DFT results

amorphous-phase InGaZnO₄, Ga atom (neighbours O at 1.82, 1.83, 1.98, 1.98 and 2.15 Å; nearest metal In at 3.03 Å; 2.52 Å from the defect) at interstitial H (charge +1; as a hydroxyl; nearest metals Ga at 2.5 Å, In at 2.7 Å, In at 2.8 Å, Ga at 3.1 Å and In at 3.1 Å); LAK on r2SCAN geometries (remark: such values missed their lab check; a learned potential made the glass); ⁷¹Ga quadrupole coupling C_Q (eQV_zz/h) -24.3 MHz; asymmetry parameter of the nuclear quadrupole interaction 0.14
amorphous-phase Ga₂O₃, Ga atom (bonded to 5 O; 3.45 Å from the defect) at an O vacancy holding two H (charge +2; as one H on metal and a hydroxyl; the missing O was bonded to 3 Ga; nearest metals Ga at 1.8 Å, Ga at 1.9 Å, Ga at 2.4 Å, Ga at 3.1 Å and Ga at 3.5 Å); r2SCAN (remark: such values missed their lab check; a learned potential made the glass; the sign means little, as η is near 1); ⁷¹Ga quadrupole coupling C_Q (eQV_zz/h) -16.0 MHz; asymmetry parameter of the nuclear quadrupole interaction 0.93
amorphous In-Ga-Zn oxide (In:Ga:Zn = 1:3:2), Ga atom (bonded to 4 O; 2.11 Å from the defect) at an O vacancy holding one H (charge +1; as H on metal; the missing O was bonded to 2 Ga and 1 Zn; nearest metals Ga at 1.7 Å, Zn at 1.9 Å, Ga at 2.1 Å, Ga at 2.9 Å and In at 3.5 Å); r2SCAN (remark: such values missed their lab check; a learned potential made the glass); ⁷¹Ga quadrupole coupling C_Q (eQV_zz/h) 24.2 MHz; asymmetry parameter of the nuclear quadrupole interaction 0.62
a-InGaO (In:Ga = 1:5), Ga atom (bonded to 4 O; to 5 O without the defect; 2.26 Å from the defect) at an O vacancy (charge 0; the missing O was bonded to 3 Ga; nearest metals Ga at 1.5 Å, Ga at 1.6 Å, Ga at 2.3 Å, In at 3.1 Å and Ga at 3.4 Å); HSE06 on r2SCAN geometries (remark: such values missed their lab check; a learned potential made the glass); ⁷¹Ga quadrupole coupling C_Q (eQV_zz/h) 22.6 MHz